{"formula": "Sc₄ZrAg", "sg": "P4/mmm, No. 123", "case": "ε_biax = +1.6% in the (001) plane", "xc": "mBEEF", "N(E) within ~0.2 eV of EF [states/eV per atom]": 1.330}
{"formula": "Rh₃Ni₃Ru₂Al₈", "sg": "P4/mmm, No. 123", "case": "ε_biax = -0.5% in the (001) plane", "xc": "HISS", "V/N [Å3/atom]": 12.4}
{"formula": "Co2Mg3", "sg": "P-3m1", "xc": "DFT-PBEsol", "N(E) within ~0.2 eV of EF [states/eV per atom]": 1.280, "DOS spin polarization near EF [%]": -62.49, "maximum site-projected spin moment [μB]": 1.075}
{"formula": "W₅Se₈Te₂", "sg": "P3m1, No. 156", "xc": "r²SCAN+rVV10", "N(E) within ~0.4 eV of EF [states/eV per atom]": 0.411}
{"formula": "D019 MoIr₃", "case": "+1.5% uniaxial strain parallel to [11̄00]", "xc": "DFT-HSE06", "theoretical VBM–CBM gap [eV]": 0.00}
{"formula": "1T-VS₂", "sg": "P3̄m1, No. 164", "case": "at 6 GPa", "xc": "PBEsol+DMFT", "largest local d moment surviving at long times in the paramagnet [μB]": 0.306, "highest instantaneous on-site magnetic moment of the d electrons [μB]": 1.811, "quasiparticle mass renormalization": 1.304}
{"formula": "Bi₂RuAlO₆", "sg": "R3̄, No. 148", "xc": "MACE-MPA-0 (machine-learned potential)", "C44 [GPa]": 48.12, "Poisson's ratio (Voigt–Reuss–Hill average)": 0.318, "speed of sound (longitudinal, polycrystalline) [km/s]": 4.461, "transverse elastic wave velocity in the polycrystal [km/s]": 2.304, "θD from elastic constants [K]": 334.9}
{"formula": "W2N3", "sg": "P63/mmc", "case": "at 6 GPa", "xc": "HSE03", "theoretical VBM–CBM gap [eV]": 0.00}